r2SCANh predicts that MgAl2S4 (Fd-3m) has a heat of formation of -1.41 eV atom⁻¹.
r²SCAN predicts that YGeRuO6 (P312) has a heat of formation of -2.15 eV atom⁻¹.
r2SCAN+rVV10 predicts that Ga2RuO7 (Pa-3) has a heat of formation of -1.04 eV atom⁻¹.
r2SCAN+U+rVV10 gives trirutile-type lithium hexafluoromolybdate(IV) a heat of formation of -2.98 eV atom⁻¹.
r²SCAN gives F6 Hf1 V1 (R3̄, rhombohedral) a heat of formation of -3.69 eV atom⁻¹.
r²SCAN gives Nb1 O4 Os1 (Pc, monoclinic) a heat of formation of -2.02 eV atom⁻¹.
r²SCAN predicts that Zr7NbCoPd8Pb8 (R3m) has a heat of formation of -0.48 eV atom⁻¹.
r²SCAN predicts that Ag2 Ir1 O6 W1 (Cmmm, orthorhombic) has a heat of formation of -1.14 eV atom⁻¹.
r²SCAN predicts that V1 Zn1 Zr1 (P4/nmm, tetragonal) has a heat of formation of -0.06 eV atom⁻¹.
r²SCAN gives Co2 Ir1 Sb1 (I4̄m2, tetragonal) a heat of formation of 0.13 eV atom⁻¹.
r²SCAN gives F4 Ge1 Zn1 (Cc, monoclinic) a heat of formation of -2.32 eV atom⁻¹.
r2SCAN+rVV10 predicts that Nb1 Ru1 Te6 W1 (Pmn2₁, orthorhombic) has a heat of formation of -0.32 eV atom⁻¹.
r²SCAN gives Cu1 Hf2 Si3 (Pmmn, orthorhombic) a heat of formation of -0.60 eV atom⁻¹.
r2SCAN+rVV10 predicts that NiIn2Sb3 (P63/mmc) has a heat of formation of -0.02 eV atom⁻¹.
r2SCAN+U+rVV10 gives Al2 Cs2 Lu1 Na1 O46 Si14 V8 (P1, triclinic) a heat of formation of -2.92 eV atom⁻¹.
r2SCAN+rVV10 predicts that L10 PdCd has a heat of formation of -0.47 eV atom⁻¹.